Simulation summary

crystal; case; functional; remark; result
the reaction IrCp(CO)2(g) + 29/4 O2(g) → Ir(s) + 7 CO2(g) + 5/2 H2O(g); -; rev-vdW-DF2; this method missed its lab check, putting depositions too far uphill; "electronic reaction energy -31.62 eV; reaction free energy with each gas at 1 bar (200 °C) -31.85 eV; reaction free energy with each gas at 1 bar (300 °C) -31.95 eV; reaction free energy with each gas at 1 bar (400 °C) -32.05 eV"
pristine C54 TiSi₂(001); "O atom (in OH; bonded to H, and to Si and Ti of the surface; donating an H bond to O) of reacted H2O2 (split into OH (on Ti) and OH (on Si and Ti)), coverage = 0.64/nm2"; r²SCAN on r²SCAN+rVV10 geometries; "the thin slab distorts; the surface is metastable, as it has a lower form; other products may be lower"; "Bader charge of O (ground state) -1.49 e; Bader charge of O (with the core hole, counting its charge) -0.94 e; adsorbate's gain of Bader electrons with the core hole (which overstates the charge transfer) 0.35"